Computed values

RPBE predicts that self-diffusion of Ti along the hcp-Ti (10-12)/[1-210] symmetric tilt GB (remark: the same calculation in r2SCAN missed its lab check; not relaxed in its magnetic state) has a migration barrier of the Ti vacancy (along [1-210]) of 0.50 eV and a migration barrier of the Ti vacancy (along [10-1-1]) of 0.65 eV.